With HSE06 hybrid DFT, we obtain for Au2InZn3 (P-4m2) (remark: doubtful) a density of states within about 0.2 eV of the Fermi level of 0.290 states/eV per atom.
With DFT (PBEsol), we obtain for tetragonal Ni3Ga2Al (P4/mmm) a density of states within about 0.2 eV of the Fermi level of 0.431 states/eV per atom, a Drude plasma energy (mean over directions) of 6.821 eV, a Drude plasma energy (in the basal plane) of 6.971 eV, a Drude plasma energy (along c) of 6.511 eV, a resistivity times mean free path, ρλ (mean over directions) of 7.670 10⁻¹⁶ Ω m² and a resistivity times mean free path, ρλ (in the basal plane) of 7.434 10⁻¹⁶ Ω m².
Calculations on trigonal LuAl2Si2 (P-3m1) ((0001) biaxial strain, ε = -0.8%) with DFT-LDA yield a density of states within about 0.2 eV of the Fermi level of 0.322 states/eV per atom.
Calculations on VRuPtAu (Pmmm) (-3% biaxial strain in the (100) plane) with DFT (PBEsol) yield a density of states within about 0.2 eV of the Fermi level of 0.995 states/eV per atom, a mean Fermi velocity of 2.770 10⁵ m/s, a spin polarisation near the Fermi level of 49.94 %, a largest spin moment on one atom of 0.884 μB, an energy relative to the unstrained cell of 32.37 meV/atom and a mean in-plane stress, positive in tension of -12.73 GPa.
Calculations on tetragonal BaPtIrGe2 (I-4m2) with r2SCAN+SOC yield a density of states within about 0.2 eV of the Fermi level of 0.385 states/eV per atom.
With r2SCAN+D3(BJ)-ATM, we obtain for monoclinic Sr6AsN (C2/m) a density of states within about 0.2 eV of the Fermi level of 0.756 states/eV per atom.
Calculations on trigonal SrMgZn2Si2 (P-3m1) with optB86b-vdW yield a density of states within about 0.2 eV of the Fermi level of 0.190 states/eV per atom.
With PBEsol+D3(BJ), we obtain for Mg3ZnN (Pm-3m) a density of states within about 0.2 eV of the Fermi level of 0.328 states/eV per atom.
Calculations on rhombohedral Mg2NiAg3 (R-3m) with DFT-LDA yield a density of states within about 0.2 eV of the Fermi level of 0.448 states/eV per atom.
Calculations on Pt3Pd2 (P-3m1) (on the lattice of Pt3Au2) with AM05 yield a density of states within about 0.2 eV of the Fermi level of 2.017 states/eV per atom.
Calculations on monoclinic In2Pb (C2/m) with DFT-LDA yield a density of states within about 0.2 eV of the Fermi level of 0.423 states/eV per atom.
With mBEEF, we obtain for monoclinic HfTe2S (P21/m) a density of states within about 0.2 eV of the Fermi level of 0.218 states/eV per atom.
With r2SCAN meta-GGA, we obtain for CrSi2-type TaGe2 (+2.25% [0001]/[1-100] shear strain) a density of states within about 0.2 eV of the Fermi level of 0.347 states/eV per atom, an energy relative to the unstrained cell of 2.791 meV/atom and a shear stress of 2.487 GPa.
Calculations on orthorhombic Zr2TaNbGe2 (Immm) with r2SCAN meta-GGA yield a density of states within about 0.2 eV of the Fermi level of 0.448 states/eV per atom.
Calculations on PtSn2 (Pnnm) with LAK yield a density of states within about 0.2 eV of the Fermi level of 0.467 states/eV per atom.
With DFT-LDA, we obtain for tetragonal NbVPd2 (P4/mmm) (lattice fixed to that of TaNbPd2) a density of states within about 0.2 eV of the Fermi level of 1.017 states/eV per atom and a mean Fermi velocity of 3.597 10⁵ m/s.
Calculations on tetragonal Ni2AuCu3 (P4/mmm) with OFR2 yield a density of states within about 0.2 eV of the Fermi level of 0.694 states/eV per atom.
With r2SCAN meta-GGA, we obtain for Bi2Te3-type In2Te3 (uniaxial strain ε = +2.4% along [0001]) a density of states within about 0.2 eV of the Fermi level of 0.275 states/eV per atom.
With DFT (PBEsol), we obtain for tetragonal ZrCuAg (P4/nmm) a density of states within about 0.2 eV of the Fermi level of 0.496 states/eV per atom, a shear modulus (Hill average) of 46.81 GPa, a Young's modulus (Hill average) of 124.6 GPa, an elastic constant C11 of 156.2 GPa, an elastic constant C12 of 105.6 GPa and an elastic constant C13 of 105.1 GPa.
With vdW-DF3-opt1, we obtain for tetragonal Hf5BN4 (I4/m) (pressure: 1.5 GPa) a density of states within about 0.2 eV of the Fermi level of 0.254 states/eV per atom.
With DFT (PBEsol), we obtain for trigonal BaRh2O6 (P-31m) (lattice fixed to that of CaRh2O6) a density of states within about 0.2 eV of the Fermi level of 0.581 states/eV per atom.
Calculations on orthorhombic InGa3As2Bi2 (Amm2) with AM05 yield a density of states within about 0.2 eV of the Fermi level of 0.076 states/eV per atom.
Calculations on orthorhombic Ba2Ag3Ga (Pmm2) with BEEF-vdW yield a density of states within about 0.2 eV of the Fermi level of 0.659 states/eV per atom.
Calculations on CaRh2GeP (I4mm) with HSE06 hybrid DFT yield a density of states within about 0.2 eV of the Fermi level of 0.289 states/eV per atom.